First-principles data

When Fe on Ga's site next to interstitial Li in wurtzite GaN in P63mc (charge +1, spin 5/2, about Cs symmetry, nucleus: Fe with 4 N at 1.96 to 1.99 Å, part of the defect and with the most spin) is calculated with r2SCAN on HSE06 geometries (remark: transition-metal guests' couplings missed their lab check; the orbital term is left out, and may be large), the isotropic hyperfine constant a of iron-57 is -11.1 MHz and the anisotropic ⁵⁷Fe hyperfine coupling constant b (A∥ = a + 2b) is 0.05 MHz.